Re4Ir5B (P-6m2); r2SCAN; magnetic moment: 0.00 μ_B/atom
FeO (P42/mmc); r2SCANh; magnetic moment: 0.00 μ_B/atom
Sr2LaO3 (P4/nmm); r2SCAN; density ρ: 5.85 g/cc; decomposition energy (negative if stable): 22 meV atom⁻¹; cohesive energy Ec: 5.67 eV/atom; density of states at the Fermi energy: 0.16 per eV per atom
Mn4Rh3Pt (P4/mmm), (001) surface; r2SCAN; surface formation energy: 2.11 J/m^2
orthorhombic nickel(II) chromate (Cmcm); r2SCAN; incompressibility: 88 GPa
rhombohedral Zr₈CoNi₅Pd₃Pb₈ (R3m), (011̄5) surface; PBEsol; surface formation energy: 1.80 J/m^2
hexagonal YCo₃B₂ (P6/mmm); r2SCAN; theoretical band gap: 0.00 eV; vs experiment: band gap 0 eV (a metal, no gap)
monoclinic Li₂Hf₂IrPtAlSn (Cc), (1 0 0) surface; r2SCAN (remark: may be polar); surface formation energy: 1.72 J/m^2
monoclinic W₂MoN₅ (C2/m); r2SCAN; density ρ: 9.65 g/cc; cohesive energy Ec: 6.06 eV/atom; density of states at the Fermi energy: 0.18 per eV per atom
triclinic Fe₇(BF₄)F₂₀ (P1); r2SCAN+U; density ρ: 3.33 g/cc; decomposition energy (negative if stable): 59 meV atom⁻¹
SrB2O3(OH)2 (P21), no spin; r2SCAN+rVV10; density ρ: 3.69 g/cc; cohesive energy Ec: 5.72 eV/atom
monoclinic ZnAl₂SiO₆ (P2/c); r2SCAN; density ρ: 4.31 g/cc; decomposition energy (negative if stable): 63 meV atom⁻¹; cohesive energy Ec: 5.91 eV/atom
rhombohedral VSi₂P₄ (R3m); r2SCAN (remark: the magnetic order is undecided); magnetic moment: 0.14 μ_B/atom
cubic Co₄ZnGa₃ (Im3̄m); r2SCAN; magnetic moment: 0.00 μ_B/atom
Ga3Bi5 (I4/mmm); r2SCAN+rVV10; E_form: 0.14 eV/atom
monoclinic Ba₃HfO₅ (P2₁/m); r2SCAN; E_form: -3.22 eV/atom
triclinic BiCu₄O₄ (P1̄); r2SCAN+rVV10; max. atomic moment: 0.54 Bohr magnetons; net magnetization: 0.10 T; abs(P(EF)): 81 %
orthorhombic Mn₂MoO₆ (Aea2); r2SCAN+U; rigidity modulus: 49 GPa; E: 124 GPa
trigonal CoRu₃₄O₂ (P3̄m1); r2SCAN; density ρ: 12.09 g/cc; decomposition energy (negative if stable): 17 meV atom⁻¹; cohesive energy Ec: 6.17 eV/atom; density of states at the Fermi energy: 0.72 per eV per atom
rhombohedral ZrVO₃ (R3̄); r2SCAN+U; incompressibility: 163 GPa
orthorhombic arsenic(III) fluoride (Ama2); r2SCAN+rVV10; density ρ: 3.58 g/cc; cohesive energy Ec: 3.72 eV/atom
L12 NbRh₃, (2 1 1) surface; r2SCAN; surface formation energy: 2.85 J/m^2
rhombohedral Ga₃SbSe₃ (R3m); r2SCAN+rVV10; E_form: -0.51 eV/atom
rhombohedral Zn₂ScGaS₅ (R3m); optB86b-vdW; V/N: 20.5 Å³ per atom